crystal; case; functional; remark; formation energy of the final state from the neutral site and gas-phase HF [eV]
regular bond between Al and Sn near the interface of amorphous Al₂O₃ on (001) SnO; 0.7 Å into the SnO from interface 1, total charge 0, reaction: Al-Sn + HF → Al-F + H-Sn; r2SCAN+rVV10; "one path at one site in one model; may include a change elsewhere in the stack; the end differs between HSE06 and r2SCAN; not checked against measurements"; -0.47
regular Si-O bond near the SiO₂/Si(001) interface; 0.7 Å into the amorphous SiO2 from interface 1, total charge 0, reaction: among the atoms of Si-O + HF, a step that breaks F-H and forms Si-F and O-H; HISS; "one path at one site in one model; not checked against measurements"; 0.70